Crystal & Space group & Case & Functional & Conduction-band effective mass [m0] & lab value \\
\hline
zinc-blende CdS & #216 & under 2 GPa & DFT (PBEsol) & 0.11 & CdS (P63mc) at ambient pressure: electron mass 0.21 m_e (average weighted mass) \\